Q: What does PBEsol ΔSCF on r2SCAN+rVV10 geometries give for an N atom (in C2H6N; bonded to 2 C, and to Al of the surface) of the adsorbed product of the step Ti(NMe2)4 → Ti(NMe2)3* + NMe2* on bare, unpassivated (10-10) AlN (coverage 1.08 per nm²) (remark: its lab check passed, but had no case like this; the product may have lower forms)?
A: The core-level N 1s binding energy (from the vacuum level of the adsorbate-free surface, calibrated to one measured line) is 402.71 eV and the core-level N 1s binding-energy shift (relative to the substrate's own line) is 1.36 eV.

Q: What does PBEsol ΔSCF on r2SCAN+rVV10 geometries give for an N atom (in H3N2; bonded to 2 H and N, and to Pd of the surface) of the adsorbed product of the step N2H4 → NHNH2* + H* (N2H4 dissociates at a bond to H) on bare Pd(111) surface (coverage 0.95 per nm²) (remark: the product may have lower forms)?
A: The core-level N 1s binding energy (from the Fermi level, calibrated to one measured line) is 400.28 eV.

Task: estimate the r2SCAN ΔSCF on r2SCAN+rVV10 geometries result for a surface N atom (bonded to 4 Ta, and to Si of the adsorbate; 0.3 Å above the adsorbate-free surface's top heavy atom) beside intact adsorbed Si2Cl6 on clean cubic TaN(100) in a distorted geometry (coverage 0.65 per nm²) (remark: its lab check passed, but had no case like this; the thin slab distorts; the surface is metastable, as it has a lower form; partly dissociated, with a bond stretched by over 18%; the slab is probably too thin, so it may be 0.4 eV off).
Answer: core-level N 1s binding energy (from the Fermi level, calibrated to one measured line) 397.94 eV, core-level N 1s binding-energy shift (relative to the substrate's own line) -0.48 eV, initial-state part of the N 1s shift (relative to the substrate's own line) -0.77 eV and final-state (screening) part of the N 1s shift (relative to the substrate's own line) 0.29 eV

Task: estimate the r2SCAN ΔSCF on r2SCAN+rVV10 geometries result for an N atom (in C6H18HfN3; bonded to 2 C and Hf, and to Pt of the surface) of the adsorbed product of the step Hf(NMe2)4 → Hf(NMe2)3* + NMe2* on bare Pt(111) surface (coverage 0.94 per nm²) (remark: its lab check passed, but had no case like this; the program warned about the relaxation's electronic state; the product may have lower forms).
Answer: core-level N 1s binding energy (from the Fermi level, calibrated to one measured line) 398.31 eV

Task: estimate the RPBE ΔSCF on r2SCAN+rVV10 geometries result for an N atom (in C8H21N2Si; bonded to 2 C and Si, and to W of the surface) of reacted SiH2(NEt2)2 (split into C8H21N2Si (on W) and H (on W)) on bare W(110) (coverage 0.67 per nm²) (remark: its lab check passed, but had no case like this; other products may be lower).
Answer: core-level N 1s binding energy (from the Fermi level, calibrated to one measured line) 399.03 eV

Q: What does PBEsol ΔSCF on r2SCAN+rVV10 geometries give for an N atom (bonded to 2 N, and to Co of the surface) of intact adsorbed benzotriazole on bare Co(0001) (coverage 1.19 per nm²) (remark: its lab check passed, but had no case like this)?
A: The core-level N 1s binding energy (from the Fermi level, calibrated to one measured line) is 399.63 eV.

Q: What does PBEsol ΔSCF on r2SCAN+rVV10 geometries give for an N atom (bonded to C and W, and to Ti of the surface) of intact adsorbed W(NtBu)2(NMe2)2 on pristine C54 TiSi2(001) (coverage 0.64 per nm²) (remark: its lab check passed, but had no case like this; the thin slab distorts; the surface is metastable, as it has a lower form; partly dissociated, with a bond stretched by over 18%; a bond of the surface opens)?
A: The core-level N 1s binding energy (from the Fermi level, calibrated to one measured line) is 396.65 eV.

Task: estimate the PBEsol ΔSCF on r2SCAN+rVV10 geometries result for an N atom (bonded to 2 C and Si) of intact adsorbed SiH2(NEt2)2 on clean m-ZrO2(-111) (coverage 0.75 per nm²) (remark: its lab check passed, but had no case like this).
Answer: core-level N 1s binding energy (from the vacuum level of the adsorbate-free surface, calibrated to one measured line) 403.22 eV

Task: estimate the HSE06 ΔSCF on r2SCAN+rVV10 geometries result for an N atom (in C16H40N4Ta, which has no bond to the surface; bonded to 2 C and Ta; one of 2 alike) of reacted Ta(NtBu)(NEt2)3 (turned into C16H40N4Ta (with H from the slab, with no bond to the surface)) on β-Si3N4(0001) surface with 6.0 OH and 6.0 NH groups per nm² (coverage 0.67 per nm²) (remark: its lab check passed, but had no case like this; the surface is metastable, as it has a lower form; other products may be lower).
Answer: core-level N 1s binding energy (from the vacuum level of the adsorbate-free surface, calibrated to one measured line) 404.01 eV and core-level N 1s binding-energy shift (relative to the substrate's own line) 1.11 eV

Q: What does r2SCAN ΔSCF on r2SCAN+rVV10 geometries give for an N atom (in C4H12NSi; bonded to 2 C and Si, and to Al of the surface) of reacted SiMe3(NMe2) (split into C4H12NSi (on Al and O) and CH3 (on Al)) on bare amorphous Al2O3 (coverage 0.90 per nm²) (remark: its lab check passed, but had no case like this; one small patch, and a learned potential made the glass; other products may be lower)?
A: The core-level N 1s binding energy (from the vacuum level of the adsorbate-free surface, calibrated to one measured line) is 405.16 eV.

Q: What does PBEsol ΔSCF on r2SCAN+rVV10 geometries give for an N atom (in NH; bonded to H, and to C and Si of the surface; accepting an H bond from O, donating an H bond to O) of reacted NH (turned into CH4N (with CH3 from the slab, on Si)) on silylated SiO2 (α-cristobalite, (101) face) with 2.4 –OSi(CH₃)₃ and 2.4 residual OH per nm² (coverage 0.61 per nm²) (remark: its lab check passed, but had no case like this; one of several forms of this termination; other products may be lower)?
A: The core-level N 1s binding energy (from the vacuum level of the adsorbate-free surface, calibrated to one measured line) is 403.59 eV.

Task: estimate the r2SCAN ΔSCF on r2SCAN+rVV10 geometries result for a surface N atom (bonded to 2 H and 3 Ti; donating 2 H bonds to N; 0.2 Å above the adsorbate-free surface's top heavy atom) beside adsorbed atomic H on NH/TiN(111) (1 ML, bulk-continuation N sites) (coverage 1.08 per nm²) (remark: its lab check passed, but had no case like this; an idealized termination; the hole is probably overscreened in this small cell).
Answer: core-level N 1s binding energy (from the Fermi level, calibrated to one measured line) 398.40 eV, core-level N 1s binding-energy shift (relative to the substrate's own line) 1.18 eV and final-state (screening) part of the N 1s shift (relative to the substrate's own line) 1.24 eV

Q: What does PBEsol ΔSCF on HSE06 geometries give for an N atom (bonded to 3 Si at 1.75 to 1.77 Å; 3.6 Å from the defect's centre; 0.9 Å into the 4H-SiC from the interface) at interstitial H (charge -1; 3.8 Å into the 4H-SiC from the interface) in a stack of nitrided SiO2/4H-SiC(11-20) (remark: atoms' shifts narrowly missed their lab check; one small model of the interface)?
A: The core-level N 1s binding energy (from the valence band maximum of 4H-SiC, calibrated to one measured line) is 396.25 eV.

Q: What does HSE06 ΔSCF on r2SCAN+rVV10 geometries give for an N atom (bonded to 2 H and C, and to Ga of the surface) of intact adsorbed aniline on bare, unpassivated (110) In0.5Ga0.5As (coverage 0.69 per nm²) (remark: its lab check passed, but had no case like this; the alloy is an ordered stand-in)?
A: The core-level N 1s binding energy (from the vacuum level of the adsorbate-free surface, calibrated to one measured line) is 405.32 eV.

Q: What does PBEsol ΔSCF on r2SCAN geometries give for an N atom (bonded to 4 Ta at 2.02 to 2.15 Å; 2.7 Å from the defect's centre; 0.4 Å into the electrode from the electrode's outer plane) at interstitial N (1.6 Å into the amorphous HfO2 from the electrode's outer plane) in a stack of TaN(001)/a-HfO2/TaN(001) MIM structure with 4.8 added oxygen atoms per nm² (remark: atoms' shifts narrowly missed their lab check; one small model of the interface; the stack has a lower, rebuilt form; includes a wider rearrangement of the stack)?
A: The core-level N 1s binding energy (from the Fermi level, calibrated to one measured line) is 396.73 eV, the core-level N 1s binding-energy shift (relative to the mean line inside the electrode without the defect) is -1.57 eV, the initial-state part of the N 1s shift (relative to the mean line inside the electrode without the defect) is -1.79 eV and the final-state (screening) part of the N 1s shift (relative to the mean line inside the electrode without the defect) is 0.22 eV.

Q: What does PBEsol ΔSCF on r2SCAN+rVV10 geometries give for an N atom (in C2H6N; bonded to 2 C, and to 2 Mo of the surface; one of 2 alike) of the adsorbed product of the step Ti(NMe2)3* → Ti(NMe2)2* + NMe2* (earlier: Ti(NMe2)4 dissociates at its bond to NMe2) on bare Mo(110) (coverage 0.89 per nm²) (remark: its lab check passed, but had no case like this; the product may have lower forms)?
A: The core-level N 1s binding energy (from the Fermi level, calibrated to one measured line) is 398.64 eV.

Q: What does r2SCAN ΔSCF on r2SCAN+rVV10 geometries give for an N atom (in C7H12HfNO; bonded to 2 C and Hf, and to Hf of the surface) of the adsorbed product of the step O-Hf(C5H5)(NMe2)2* + H2O → O-Hf(C5H5)(NMe2)(OH)* + HNMe2 (earlier: HfCp(NMe2)3 binds at O-H and loses NMe2 as HNMe2) on hydroxylated monoclinic HfO2(001) surface (7.6 bridging OH/nm²) (coverage 0.95 per nm²) (remark: its lab check passed, but had no case like this; the product may have lower forms)?
A: The core-level N 1s binding energy (from the vacuum level of the adsorbate-free surface, calibrated to one measured line) is 402.84 eV.

Q: What does HSE06 ΔSCF on r2SCAN+rVV10 geometries give for an N atom (in C6H18N3Sn; bonded to 2 C and Sn; one of 3 alike) of the adsorbed product of the step Si-H* + Sn(NMe2)4 → Si-Sn(NMe2)3* + HNMe2 on Si0.5Ge0.5(100)-(2×1), with one H on each dimer atom (coverage 0.82 per nm²) (remark: its lab check passed, but had no case like this; one random arrangement of the alloy; the product may have lower forms)?
A: The core-level N 1s binding energy (from the vacuum level of the adsorbate-free surface, calibrated to one measured line) is 402.05 eV.

Q: What does PBEsol ΔSCF on r2SCAN geometries give for an added N atom (bonded to 1 W at 1.90 Å and 2 Zr at 2.11 Å; 1.8 Å into the orthorhombic Hf0.5Zr0.5O2 from the electrode's outer plane that the polarization points away from) at N on O's site (1.8 Å into the orthorhombic Hf0.5Zr0.5O2 from the electrode's outer plane that the polarization points away from) in a stack of orthorhombic Hf0.5Zr0.5O2 MIM structure with W(001) electrodes (remark: atoms' shifts narrowly missed their lab check; one small model of the interface; the oxide's binding energies are probably too high)?
A: The core-level N 1s binding energy (from the Fermi level, calibrated to one measured line) is 396.35 eV.

Task: estimate the HSE06 ΔSCF on r2SCAN+rVV10 geometries result for an N atom (in C8H20N2OTa; bonded to C and Ta; accepting an H bond from O) of the adsorbed product of the step O-Ta(NtBu)(NEt2)2* + H2O → O-Ta(NtBu)(NEt2)(OH)* + HNEt2 (earlier: Ta(NtBu)(NEt2)3 binds at O-H and loses NEt2 as HNEt2) on (0001) face of hexagonal-phase La2O3 after hydroxylation, with OH at an areal density of 10.0 nm⁻² (coverage 0.83 per nm²) (remark: its lab check passed, but had no case like this; one of several forms of this termination; the surface is metastable, as it has a lower form; the product may have lower forms; a little less sure, as it converged slowly).
Answer: core-level N 1s binding energy (from the vacuum level of the adsorbate-free surface, calibrated to one measured line) 399.92 eV

Task: estimate the LAK ΔSCF on r2SCAN geometries result for an added N atom (bonded to 1 Ti at 1.77 Å and 1 Ta at 1.88 Å with an angle of 169°; 2.0 Å into the amorphous Ta2O5 from the electrode's outer plane) at N on O's site (2.0 Å into the amorphous Ta2O5 from the electrode's outer plane) in a stack of amorphous Ta2O5 between TiN(001) electrodes with 5.2 more O per nm² (remark: atoms' shifts narrowly missed their lab check; one small model of the interface).
Answer: core-level N 1s binding energy (from the Fermi level, calibrated to one measured line) 395.22 eV and core-level N 1s binding-energy shift (relative to the mean line inside the electrode without the defect) -1.98 eV

Q: What does PBEsol ΔSCF on r2SCAN+rVV10 geometries give for an N atom (in C6H18HfN3; bonded to 2 C and Hf; one of 3 alike) of the adsorbed product of the step Ge-H* + Hf(NMe2)4 → Ge-Hf(NMe2)3* + HNMe2 on H-terminated Ge(111) (one H per top-layer Ge atom) (coverage 0.80 per nm²) (remark: its lab check passed, but had no case like this; the product may have lower forms)?
A: The core-level N 1s binding energy (from the vacuum level of the adsorbate-free surface, calibrated to one measured line) is 403.19 eV.

Task: estimate the PBEsol ΔSCF on r2SCAN+rVV10 geometries result for a surface N atom (bonded to 3 Ga, and to Al of the adsorbate; 0.1 Å above the adsorbate-free surface's top heavy atom; one of 2 alike) beside reacted AlEt3 (split into C2H5Al (on Ga and N) and 2 × C2H5 (on Ga)) on bare, unpassivated (10-10) GaN (coverage 1.01 per nm²) (remark: its lab check passed, but had no case like this; other products may be lower).
Answer: core-level N 1s binding energy (from the vacuum level of the adsorbate-free surface, calibrated to one measured line) 401.84 eV and core-level N 1s binding-energy shift (relative to the substrate's own line) -0.24 eV

Q: What does r2SCAN ΔSCF on r2SCAN+rVV10 geometries give for an N atom (in C8H24N4Ta; bonded to 2 C and Ta, and to Ir of the surface; one of 2 alike) of the adsorbed product of the step Ta(NMe2)5 → Ta(NMe2)4* + NMe2* on bare Ir(111) (coverage 0.98 per nm²) (remark: its lab check passed, but had no case like this; the product may have lower forms)?
A: The core-level N 1s binding energy (from the Fermi level, calibrated to one measured line) is 398.22 eV.

Task: estimate the HSE06 ΔSCF on r2SCAN+rVV10 geometries result for an N atom (bonded to H and 2 Si, and to In of the surface) of intact adsorbed SiMe3(NHSiMe3) on bare, unpassivated (110) InP (coverage 0.68 per nm²) (remark: its lab check passed, but had no case like this).
Answer: core-level N 1s binding energy (from the vacuum level of the adsorbate-free surface, calibrated to one measured line) 403.53 eV

Q: What does r2SCAN ΔSCF on r2SCAN+rVV10 geometries give for an N atom (bonded to 2 H and N, and to Ti of the surface; one of 2 alike) of intact adsorbed N2H4 on hydroxylated anatase TiO2(001), with 4.7 terminal OH per nm² (coverage 0.78 per nm²) (remark: the real surface's full reconstruction is left out)?
A: The core-level N 1s binding energy (from the vacuum level of the adsorbate-free surface, calibrated to one measured line) is 406.62 eV.

Task: estimate the HSE06 ΔSCF on r2SCAN+rVV10 geometries result for an N atom (in C2H6N; bonded to 2 C, and to Si of the surface) of reacted Sn(NMe2)4 (split into C6H18FN3Sn (with F from the slab, with no bond to the surface) and C2H6N (on Si)) on Si(100)-(2×1), with one F on each dimer atom (coverage 0.85 per nm²) (remark: its lab check passed, but had no case like this; other products may be lower).
Answer: core-level N 1s binding energy (from the vacuum level of the adsorbate-free surface, calibrated to one measured line) 404.07 eV

Q: What does PBEsol ΔSCF on r2SCAN+rVV10 geometries give for an N atom (bonded to 2 C and Si, and to Cu of the surface) of intact adsorbed SiMe2(NMe2)2 on bare Cu2O(111) (coverage 0.81 per nm²) (remark: its lab check passed, but had no case like this; another termination may be more stable; the surface is metastable, as it has a lower form)?
A: The core-level N 1s binding energy (from the vacuum level of the adsorbate-free surface, calibrated to one measured line) is 405.05 eV.

Task: estimate the r2SCAN ΔSCF on r2SCAN+rVV10 geometries result for an N atom (in C6H18N3Sn; bonded to 2 C and Sn) of the adsorbed product of the step O-H* + Sn(NMe2)4 → O-Sn(NMe2)3* + HNMe2 on hydroxylated bixbyite In2O3(111) surface with 3.4 bridging OH groups per nm² (coverage 0.56 per nm²) (remark: its lab check passed, but had no case like this; the product may have lower forms).
Answer: core-level N 1s binding energy (from the vacuum level of the adsorbate-free surface, calibrated to one measured line) 402.89 eV

Q: What does r2SCAN ΔSCF on r2SCAN+rVV10 geometries give for an N atom (bonded to 2 C and Zr, and to Al of the surface; one of 2 alike) of intact adsorbed ZrCp(NMe2)3 on bare Al(111) surface (coverage 0.91 per nm²) (remark: its lab check passed, but had no case like this; partly dissociated, with a bond stretched by over 18%)?
A: The core-level N 1s binding energy (from the Fermi level, calibrated to one measured line) is 398.60 eV.

Q: What does HSE06 ΔSCF on r2SCAN+rVV10 geometries give for an N atom (in C6H18N3Sn; bonded to 2 C and Sn; one of 2 alike) of the adsorbed product of the step O-H* + Sn(NMe2)4 → O-Sn(NMe2)3* + HNMe2 on hydroxylated hexagonal (wurtzite) ZnO(10-10) with terminal OH at 3.0, bridging OH at 3.0 and H2O at 3.0 per nm² (coverage 0.75 per nm²) (remark: its lab check passed, but had no case like this; the product may have lower forms)?
A: The core-level N 1s binding energy (from the vacuum level of the adsorbate-free surface, calibrated to one measured line) is 402.37 eV.

Q: What does r2SCAN ΔSCF on r2SCAN+rVV10 geometries give for an N atom (in C12H29N3Ta; bonded to 2 C and Ta) of the adsorbed product of the step O-H* + Ta(NtBu)(NEt2)3 → O-Ta(NtBu)(NEt2)2* + HNEt2 on a-InGaZnO4 with OH coverage of 6.9 nm⁻² (coverage 0.86 per nm²) (remark: its lab check passed, but had no case like this; one small patch, and a learned potential made the glass; the surface is metastable, as it has a lower form; the product may have lower forms)?
A: The core-level N 1s binding energy (from the vacuum level of the adsorbate-free surface, calibrated to one measured line) is 402.23 eV.